DFT results

We ran harmonic transition-state theory on r²SCAN+rVV10//rev-vdW-DF2 on the reaction Ru(cymene)(chd)* → Ru(cymene)* + chd* on Ru(0001) precovered with 5.7 NH per nm² (1.59 nm² cell, chd: 1,3-cyclohexadiene, cymene: p-cymene) (remark: the same calculation in rev-vdW-DF2 missed its lab check on clean surfaces' barriers; the barrier may be too high, as the path starts above the reactants' lowest state; may be too fast, as any rise to the separated fragments isn't counted) and found that its log10 of the forward rate constant in s⁻¹ (200 °C) is -12.1, its log10 of the forward rate constant in s⁻¹ (300 °C) is -7.8, its log10 of the forward rate constant in s⁻¹ (400 °C) is -4.8 and its log10 of the reaction probability per collision from the gas (300 °C, if the layer doesn't block it) is -14.0.

When decomposition of adsorbed RhCl(PF₃)₂ to adsorbed RhCl(PF₃) and adsorbed PF₃ on Rh(111) with 15.9 preadsorbed Zn atoms per nm² (A = 1.57 nm²) is calculated with harmonic transition-state theory on RPBE//rev-vdW-DF2 (remark: it may split as it lands; no saddle was found on the path; may be too fast, as any rise to the separated fragments isn't counted), the log10 of the forward rate constant in s⁻¹ (200 °C) is 4.6, the log10 of the forward rate constant in s⁻¹ (300 °C) is 6.5 and the log10 of the forward rate constant in s⁻¹ (400 °C) is 7.9.

We ran harmonic transition-state theory on rev-vdW-DF2 on the reaction BH2OC(CF3)(CHC(CF3)(O))* → BHOC(CF3)(CHC(CF3)(O))* + H* on Ir(211) (remark: this method missed its lab check on barriers; a bond is so stretched that an adsorbate may be little more than its pieces; a lower, chelated state may have been missed; the barrier may be far too high, as the path may not begin at the reactant's lowest pose) and found that its log10 of the forward rate constant in s⁻¹ (200 °C) is 10.0, its log10 of the forward rate constant in s⁻¹ (300 °C) is 10.4 and its log10 of the forward rate constant in s⁻¹ (400 °C) is 10.7.